{"compound": "aluminum diboride", "space_group": "P6/mmm", "method": "PET-OMAD-S (machine-learned potential)", "volume per atom [Å^3/atom]": 8.5}
{"compound": "KReBr6", "space_group": "R-3", "system": "Ru_Re, 1 in 4", "method": "hybrid DFT (HSE06)", "remark": "doubtful", "net magnetic moment of the simulation cell (spin only) [Bohr magnetons]": 3, "largest local magnetic moment (spin contribution) [Bohr magnetons]": 2.131}
{"compound": "CrVP2O8F2", "space_group": "P-1", "system": "neutral v_P, 28-atom cell", "method": "DFT (PBEsol)", "calculated ε(lowest unoccupied) − ε(highest occupied) [eV]": 0.138}
{"compound": "YbIn3", "system": "(111) film, about 8 Å thick, with Sn for the outermost In", "method": "DFT (r2SCAN)", "WF [eV]": 3.96}
{"compound": "InAlO3", "space_group": "R3", "system": "neutral H interstitial, 40-atom cell", "method": "r²SCAN-L", "calculated largest gap near EF [eV]": 2.694, "calculated ε(lowest unoccupied) − ε(highest occupied) [eV]": 0.000}
{"compound": "Ti4Ag3", "space_group": "I4/mmm", "system": "(110) slab, 8.1 Å film", "method": "DFT (r2SCAN)", "nearest-neighbor distance averaged over all atoms [angstrom]": 2.780, "distance between the top and bottom atomic planes of the slab [angstrom]": 6.139, "minimum distance between any two atoms [angstrom]": 2.717}
{"compound": "HfCoAs", "space_group": "Pnma", "system": "(100) slab, 9.6 Å film", "method": "DFT (r2SCAN)", "WF [eV]": 4.55}
{"compound": "Ni2VS4", "space_group": "Imma", "method": "DFT (PBEsol)", "DOS near EF (about ±0.4 eV) [states/eV per atom]": 0.585, "DOS spin polarization near EF [%]": 9.30, "largest local magnetic moment (spin contribution) [Bohr magnetons]": 0.782}
{"compound": "La8SiBi5", "space_group": "I-4", "method": "optPBE-vdW", "DOS near EF (about ±0.4 eV) [states/eV per atom]": 0.961}
{"compound": "SrPd2InSi", "space_group": "P4/nmm", "method": "DFT (r2SCAN)", "length of lattice vector a [angstrom]": 4.395, "unit-cell edge length c [angstrom]": 10.68}
{"compound": "GeCSi6", "space_group": "Cmm2", "method": "GFN1-xTB (tight binding)", "DOS near EF (about ±0.4 eV) [states/eV per atom]": 0.131}
{"compound": "V7Rh", "space_group": "I4/mmm", "system": "(100) surface, 10.4 Å film", "method": "hybrid DFT (HSE06)", "calculated electronic band gap [eV]": 0.00}
{"compound": "indium vanadate-I", "system": "Hf_In (site 2 of 2), 1 in 4", "method": "vdW-DF2", "remark": "doubtful: it includes the strain energy of another functional's geometry", "ΔE_sub [eV]": -5.53}
{"compound": "Mg7ZnO8", "space_group": "Cm", "system": "neutral O interstitial, 32-atom cell, from the pure elements", "method": "DFT (PBEsol)", "formation energy [eV]": 1.30}
{"compound": "La5Cu4P4O4Cl2", "space_group": "I4/mmm", "system": "neutral P_Cl, 38-atom cell", "method": "HISS", "remark": "doubtful: a missing or small moment may come from starting with too little spin, or none", "DOS near EF (about ±0.4 eV) [states/eV per atom]": 0.232}
{"compound": "Hf3PdNi2Al3", "space_group": "P-62m", "system": "(10-10) slab, 6.0 Å film", "method": "hybrid DFT (HSE06)", "calculated electronic band gap [eV]": 0.00}